PBE gives a neutral vacancy on the S sublattice (site 2 of 2) in Cd3S2Se (P3m1, No. 156) (supercell of 24 atoms) a mean outward shift of the defect site's first shell of neighbours of -0.179 Å and a largest shift of a host atom of 0.738 Å. PBEsol predicts that a neutral vacancy on the Ir sublattice in Pt7Ir (Cmmm, No. 65) (supercell of 32 atoms) has a mean outward shift of the defect site's first shell of neighbours of -0.034 Å and a largest shift of a host atom of 0.056 Å. PBE+D3(BJ) predicts that a neutral vacancy on the Cl sublattice (site 4 of 4) in TiHfCl8 (P2, No. 3) (supercell of 30 atoms) has a mean outward shift of the defect site's first shell of neighbours of 0.291 Å and a largest shift of a host atom of 0.322 Å. rev-vdW-DF2 predicts that a neutral vacancy (site 1 of 2) in carbon (C2/m, No. 12) (supercell of 36 atoms) has a mean outward shift of the defect site's first shell of neighbours of 0.045 Å and a largest shift of a host atom of 0.169 Å. PBEsol predicts that neutral Cu on the Al site in 2H-copper(I) aluminate (supercell of 32 atoms) has a mean outward shift of the defect site's first shell of neighbours of 0.080 Å and a largest shift of a host atom of 0.081 Å. PBE gives neutral Ga on the In site in GaInPAs (P3m1, No. 156) (supercell of 36 atoms) a mean outward shift of the defect site's first shell of neighbours of -0.135 Å and a largest shift of a host atom of 0.144 Å. r2SCAN gives a neutral vacancy on the Si sublattice (site 3 of 4) in TiZrSi4 (Amm2, No. 38) (supercell of 30 atoms) a mean outward shift of the defect site's first shell of neighbours of -0.008 Å and a largest shift of a host atom of 0.061 Å. PBEsol gives a neutral vacancy on the N sublattice in w-aluminium nitride (biaxially strained by +1% in the (0001) plane, cell of 36 atoms) a mean outward shift of the defect site's first shell of neighbours of -0.027 Å and a largest shift of a host atom of 0.045 Å. PBEsol predicts that neutral Au on the Zn site in ZnAu (P63/mmc, No. 194) (supercell of 32 atoms) has a mean outward shift of the defect site's first shell of neighbours of 0.106 Å and a largest shift of a host atom of 0.115 Å. rVV10 gives a neutral vacancy on the Ge sublattice in germanium monoselenide (Pnma, No. 62) (biaxially strained by +2% in the (100) plane, cell of 32 atoms) a mean outward shift of the defect site's first shell of neighbours of -0.101 Å and a largest shift of a host atom of 0.357 Å. PBE gives neutral Hf on the Si site (site 2 of 2) in ZrHfSi2O8 (I-4m2, No. 119) (supercell of 36 atoms) a mean outward shift of the defect site's first shell of neighbours of 0.233 Å and a largest shift of a host atom of 0.253 Å. PBE+D3(BJ) predicts that a neutral vacancy on the Se sublattice in Mo2S3Se (P3m1, No. 156) (supercell of 24 atoms) has a mean outward shift of the defect site's first shell of neighbours of -0.045 Å and a largest shift of a host atom of 0.056 Å. PBE gives a neutral vacancy on the In sublattice (site 2 of 3) in AlGaIn3N5 (R3m, No. 160) (supercell of 30 atoms) a mean outward shift of the defect site's first shell of neighbours of 0.114 Å and a largest shift of a host atom of 0.208 Å. r2SCAN gives a neutral vacancy on the Li sublattice (8-fold site) in GaLi2 (Cmcm, No. 63) (supercell of 36 atoms) a mean outward shift of the defect site's first shell of neighbours of -0.274 Å and a largest shift of a host atom of 0.681 Å. PBE predicts that a neutral Mg vacancy (site 3 of 4) in MgZnO2 (Cm) (32-atom cell) has a mean outward shift of the defect site's first shell of neighbours of 0.221 Å and a largest shift of a host atom of 0.260 Å. PBEsol gives a neutral vacancy on the Sb sublattice in SbFeO3 (R3m, No. 160) (supercell of 30 atoms) a mean outward shift of the defect site's first shell of neighbours of 0.138 Å and a largest shift of a host atom of 0.254 Å. PBEsol gives a neutral vacancy on the Al sublattice (next to 8 Al, 1 Nb and 3 Ta) in Al6NbTa (C2/m, No. 12) (supercell of 24 atoms) a mean outward shift of the defect site's first shell of neighbours of -0.053 Å and a largest shift of a host atom of 0.147 Å. PBE gives a neutral vacancy on the N sublattice in GaScN2 (R-3m, No. 166) (supercell of 28 atoms) a mean outward shift of the defect site's first shell of neighbours of 0.050 Å and a largest shift of a host atom of 0.064 Å. r2SCAN gives a neutral vacancy on the H sublattice in KH2N (P21/m, No. 11) (supercell of 32 atoms) a mean outward shift of the defect site's first shell of neighbours of 0.135 Å and a largest shift of a host atom of 0.828 Å. PBEsol predicts that neutral Ni on the Si site (next to 2 Co and 2 Ni) in NiCo3Si8 (Cmmm, No. 65) (supercell of 24 atoms) has a mean outward shift of the defect site's first shell of neighbours of 0.040 Å and a largest shift of a host atom of 0.042 Å. PBE gives neutral Al on the Ga site in AlGaIn2O6 (R3, No. 146) (supercell of 40 atoms) a mean outward shift of the defect site's first shell of neighbours of -0.060 Å and a largest shift of a host atom of 0.074 Å. r2SCAN predicts that a neutral vacancy on the C sublattice (next to 2 Nb and 4 Ta) in NbTa3C3Si (Immm, No. 71) (supercell of 32 atoms) has a mean outward shift of the defect site's first shell of neighbours of 0.039 Å and a largest shift of a host atom of 0.118 Å. PBEsol gives a neutral vacancy on the Mn sublattice in L21 Ni2MnSi (supercell of 32 atoms) a mean outward shift of the defect site's first shell of neighbours of -0.104 Å and a largest shift of a host atom of 0.104 Å. r2SCAN predicts that a neutral vacancy on the Rh sublattice in AlRh3 (P63/mmc, No. 194) (supercell of 24 atoms) has a mean outward shift of the defect site's first shell of neighbours of -0.030 Å and a largest shift of a host atom of 0.062 Å. PBEsol gives a neutral vacancy on the Si sublattice (site 1 of 2) in SnGeSi2O8 (Imm2, No. 44) (supercell of 36 atoms) a mean outward shift of the defect site's first shell of neighbours of 0.160 Å and a largest shift of a host atom of 0.334 Å. PBEsol gives a neutral O vacancy (site 2 of 4) in HfTi2GeO8 (Cmm2) (24-atom cell) a mean outward shift of the defect site's first shell of neighbours of 0.084 Å and a largest shift of a host atom of 0.237 Å. PBE gives a neutral vacancy on the Sb sublattice (site 1 of 3) in Al3AsSb2 (P-4m2, No. 115) (supercell of 24 atoms) a mean outward shift of the defect site's first shell of neighbours of -0.268 Å and a largest shift of a host atom of 1.103 Å. rev-vdW-DF2 gives a neutral Sn vacancy in SnBiSbTe4 (R3m) (28-atom cell) a mean outward shift of the defect site's first shell of neighbours of -0.062 Å and a largest shift of a host atom of 0.291 Å. PBEsol predicts that a neutral vacancy on the Ge sublattice (next to 4 Si) in SnSi3Ge4 (Pmm2, No. 25) (supercell of 32 atoms) has a mean outward shift of the defect site's first shell of neighbours of -0.461 Å and a largest shift of a host atom of 0.495 Å. r2SCAN predicts that a neutral Sb-on-Ga antisite (site 1 of 3) in Ga5AlSb6 (P2) (24-atom cell) has a mean outward shift of the defect site's first shell of neighbours of 0.242 Å and a largest shift of a host atom of 0.264 Å. LDA predicts that a neutral vacancy on the P sublattice (site 2 of 2) in Al4P3As (Amm2, No. 38) (biaxially strained by -1.2% in the (001) plane, cell of 32 atoms) has a mean outward shift of the defect site's first shell of neighbours of -0.142 Å and a largest shift of a host atom of 0.433 Å. PBE gives a neutral vacancy on the Na sublattice in Cd3Na (Fm-3m, No. 225) (supercell of 32 atoms) a mean outward shift of the defect site's first shell of neighbours of -0.329 Å and a largest shift of a host atom of 0.329 Å.